Computed values

Q: What does DFT-HSE06 give for near-interface N_O in an a-SiO2/a-InGaZnO4 stack (a-InGaZnO4 side of interface 1, d = 6.5 Å) (remark: one site in one model; a metastable level; the glass itself may hold the carrier; includes a wider rearrangement of the stack; an unsure charge correction; this method missed its lab check)?
A: The (+3/+2) charge transition level above the VBM of amorphous InGaZnO4 is 2.25 eV.